Computed values

At the DFT (PBE) level, Cl substituting for S in KAgIn2S4 in I-4 (25% Cl) shows a computed largest Eg near the Fermi energy of 0.220 eV and a computed energy gap between occupied and unoccupied states of 0.000 eV.